{"compound": "MoAl₁₅C₈", "space_group": "P3m1", "method": "r2SCAN meta-GGA", "formation enthalpy [eV per atom]": 0.04}
{"compound": "cubic Na3SbSe4", "space_group": "I-43m", "method": "r2SCAN meta-GGA", "density [g/cm3]": 3.99, "ΔE vs. competing phases [meV/atom]": -5, "cohesive energy [eV per atom]": 2.87}